crystal  symmetry  functional  G$_{Hill}$ [GPa]  Hill Young's modulus E$_H$ [GPa]  single-crystal elastic constant C11 [GPa]  single-crystal elastic constant C12 [GPa]  single-crystal elastic constant C13 [GPa]  single-crystal elastic constant C33 [GPa]
rhombohedral LaO$_6$Sr$_2$Ta  R$\bar{3}$  SevenNet-l3i5 (machine-learned potential)  46.36  122.7  205.4  97.40  68.14  172.1